Crystal; Symmetry; System; Theory; Result
Ac3Ni2GaO9; P-3m1, no. 164; -; DFT-HSE06; "max. abs. magnetic moment per Ni atom (within atomic spheres) 1.21 Bohr magnetons; max. abs. magnetic moment per O atom (within atomic spheres) 0.16 Bohr magnetons"
BaAgGaGe2; I-4m2, no. 119; -; DFT-r2SCAN; "Ga 4p orbital occupancy per atom 2.1; occupied Ga 4p band center relative to the Fermi level -4.18 eV; Ge 4s orbital occupancy per atom 1.5; occupied Ge 4s band center relative to the Fermi level -8.78 eV; Ge 4p orbital occupancy per atom 3.2; occupied Ge 4p band center relative to the Fermi level -3.06 eV"
K2Na3OsO6; C2/m, no. 12; -; DFT-r2SCAN; mean Os spin moment together with the spin it induces in its surroundings 1 Bohr magnetons
Cu7Ag2; I4/mmm, no. 139; -; DFT-r2SCAN; "Cu 3d orbital occupancy per atom 9.8; occupied Cu 3d band center relative to the Fermi level -2.92 eV; Ag 4d orbital occupancy per atom 9.9; occupied Ag 4d band center relative to the Fermi level -5.03 eV"
TaRhAuZn; P4mm; -; DFT-r2SCAN; "unscreened Drude plasma energy 5.31 eV; lowest of the three principal unscreened plasma energies 4.61 eV; energy of the lowest plasmon mode 13.35 eV; plasmonic quality factor −ε_1/ε_2 at 633 nm 0.33; solar energy absorption of an opaque layer 37 %; daylight transmittance of a 10 nm film 25 %"
FeNi2GaN; P4/mmm, no. 123; -; DFT-r2SCAN; "imaginary part of the dielectric constant due to interband transitions at 0.5 eV 26; imaginary part of the dielectric constant due to interband transitions at 0.75 eV 29; imaginary part of the dielectric constant due to interband transitions at 1 eV 29; imaginary part of the dielectric constant due to interband transitions at 1.25 eV 22; imaginary part of the dielectric constant due to interband transitions at 1.5 eV 19; imaginary part of the dielectric constant due to interband transitions at 2 eV 14"
Ta15Ru; Pm-3m, no. 221; -; DFT-r2SCAN; "ε_1 at 633 nm -2.2; Im(ε) at 633 nm 14"
HfTaN; P3m1, no. 156; -; DFT-r2SCAN; "reflectance at 450 nm 47 %; reflectance at 550 nm 50 %; reflectance at 633 nm 52 %; reflectance at 650 nm 52 %"
C17H8Br2F4O2; P-1, no. 2; -; r²SCAN + spin-orbit coupling; "spin splitting of the valence band 0.00 meV; valence-band linear Rashba/Dresselhaus spin-splitting coefficient 0.00 eV Å; CB spin splitting 0.00 meV; CB spin-splitting coefficient α 0.00 eV Å"
Na4GaIr3S8; R-3m, no. 166; -; r²SCAN shifted to the HSE06 gap; "ordinary refractive index at 589 nm 3.10; c-axis refractive index at 589 nm 2.59"
Y3SnCN; P-3m1, no. 164; -; DFT-r2SCAN; "average partial charge on yttrium by Bader partitioning 1.76 e; average partial charge on tin by Bader partitioning -1.11 e; average partial charge on carbon by Bader partitioning -2.14 e; average partial charge on nitrogen by Bader partitioning -2.03 e"
C34H20CaO8; P-1, no. 2; -; r²SCAN+rVV10 shifted to the HSE06 gap; "real part of the refractive index at 589 nm with the electric field 41° off the a axis 1.54; n(589 nm) at 38° from the b axis 1.83; principal index of refraction at λ = 589 nm with vibration direction 20° from c 1.98"
BaOsO5; Imm2, no. 44; Os-189 Moessbauer spectrometry; DFT-r2SCAN; Os IS (vs. 189Ir source) -3.14 mm/s
Rb2NaPuOF5; I4mm, no. 107; -; DFT-r2SCAN; "Pu atomic magnetic moment μ(Pu) 3.27 Bohr magnetons; O atomic magnetic moment μ(O) -0.10 Bohr magnetons"
Cs2KSb2Cl9; P-3m1, no. 164; -; DFT-r2SCAN; r2SCAN E_g w/o SOC 2.48 eV
Ba3Pd4Ge2; C2/m, no. 12; -; DFT-r2SCAN; "average Bader volume per Ba atom 27.7 Å³; average Bader volume per Pd atom 23.6 Å³; average Bader volume per Ge atom 24.1 Å³"
LaTi2Fe9; R-3m, no. 166; -; DFT-r2SCAN; "lanthanum 5d density of states at the Fermi energy per eV per lanthanum atom 0.31; lanthanum 4f density of states at the Fermi energy per eV per lanthanum atom 0.052; titanium 3d density of states at the Fermi energy per eV per titanium atom 0.47; iron 3d density of states at the Fermi energy per eV per iron atom 0.44"
Ba3Mg2Au4In2; P-3m1, no. 164; -; DFT-r2SCAN; "reflectance at 450 nm 61 %; reflectance at 550 nm 67 %; reflectance at 633 nm 62 %; reflectance at 650 nm 62 %"
Sc2Pd5Au5; C2/m, no. 12; -; DFT-r2SCAN; DOS at E_F with SOC 0.31 per eV per atom
Mn3SeI7; P3m1; -; DFT-HSE06; calculated bandgap 0.0 eV
K2MoAs2O9; P21/c, no. 14; -; DFT-r2SCAN; elastic constant C46 -2.2 GPa
Fr2PuCl6; P-3m1; -; r²SCAN+rVV10; "magnitude of the Pu spin magnetic moment with spin-orbit coupling 3.66 Bohr magnetons; net spin moment with SOC 3.84 μB per formula unit"
KInGa2Br8; P-3; -; r²SCAN+rVV10; "hole effective mass m_h* in the (001) plane 7.0 m0; c-axis hole mass m_h,c 0.66 m0"
Ba3YBi2O9; P-3m1, no. 164; -; DFT-r2SCAN; "elastic constant C11 217 GPa; elastic constant C12 73.5 GPa; elastic constant C13 83.1 GPa; elastic constant C33 203 GPa; elastic constant C44 80.0 GPa; elastic constant C14 -14.2 GPa"
Rh2HfIn; P4/mmm; -; DFT-r2SCAN; average interband ε₂ between 800 and 2500 nm 18
ordered VI1.5Br0.5; C2/m, no. 12; -; r²SCAN+U+rVV10; "shortest V–Br bond length 2.67 Å; shortest V–I bond length 2.83 Å"
Rb2AgNp3O12; R-3m, no. 166; -; DFT-r2SCAN; calculated bandgap 1.1 eV
BaSc2Ge3O10; P21/m; -; DFT-r2SCAN; "ΔE_hull 0.0 meV per atom; cohesive energy (E_coh) 5.83 eV/atom; ρ 4.73 g/cc"
TiV3O8; Cc, no. 9; -; DFT-HSE06; calculated direct band gap 2.35 eV
Sc3Ni4Al2; C2/m, no. 12; -; DFT-r2SCAN; "reflectance at 450 nm 47 %; reflectance at 550 nm 53 %; reflectance at 633 nm 54 %; reflectance at 650 nm 54 %"
Sr2PtIrO6; C2/m, no. 12; -; DFT-r2SCAN; "shortest Ir–O bond length 1.89 Å; shortest Pt–O bond length 1.99 Å; shortest Sr–O bond length 2.46 Å"
BaAg2Te2; P-1; -; r²SCAN+rVV10; "modulus of elasticity in shear 14.7 GPa; elastic modulus (E) 39.3 GPa; Poisson's ratio 0.33; ρ 6.62 g/cc; bulk modulus under hydrostatic loading 36.5 GPa; universal elastic anisotropy index 3.6"